First-principles data

ZrSiN₂O in Cc / PBE / electron effective mass 2.10 m_e